Calculations on a boron-for-zirconium substitution in zircon-type ZrSiO4 with DFT (r2SCAN) yield a nearest-neighbor B-O distance (charge state +3) of 1.38 Å, a Δr(B) from the lattice site, q = +3 of 1.44 Å, a nearest-neighbor B-O distance (charge state +2) of 1.38 Å, a Δr(B) from the lattice site, q = +2 of 1.46 Å, a nearest-neighbor B-O distance (charge state 0) of 1.38 Å and a Δr(B) from the lattice site, q = 0 of 1.45 Å.